Compound	Space group	Theory	E_form [eV/atom]	lab value
Li2SrAl2Sn2	R-3m	r²SCAN	-0.4	-
orthorhombic SmCrO3	-	r2SCAN+U	-3.2	-
Pd5Au2	C2/c	r²SCAN	0.0	-
La2SbS5	Pbam	r²SCAN	-1.7	-
HfTe3	P21/m	rev-vdW-DF2	-0.6	-
Hf2CAs	P63/mmc	r²SCAN	-1.1	-
A15 Zr3Au	Pm-3n	r2SCAN+rVV10	-0.4	-
Hf4ZnN2	Cmcm	r²SCAN	-1.3	-
Pr2Si	Pnma	r²SCAN	-0.6	-
Ca3CdO4	Cmmm	r2SCANh	-2.7	-
corundum-type In2O3	R-3c	r²SCAN	-1.8	formation enthalpy = -925.92 kJ/mol (α, 298 K)
ScRu4Ga3	Im-3m	r²SCAN	-0.4	-
HfZr2Zn	Cmcm	r²SCAN	-0.1	-
Y5Co5Ga	Cmcm	r2SCAN+rVV10	-0.2	-
zinc-blende BePo	F-43m	r²SCAN	-0.1	-
MgCr2Se4	Fd-3m	r²SCAN	-1.0	-
Ba3TaAs3O	Pnma	r2SCAN+rVV10	-1.7	-
CuC2NH5I	C2/c	HSE06+D3	-0.2	-
SrTiN2	P4/nmm	HSE	-1.5	-
delafossite CuScO2	R-3m	r²SCAN	-2.6	-
Sc5Sb4Te	Immm	r2SCAN+rVV10	-1.2	-
Pb3(BO3)2	C2/m	r2SCAN+rVV10	-1.9	-
Ni4Al3Ge	R3	r²SCAN	-0.5	-
MnSb2O6	P321	r2SCAN+U	-1.8	-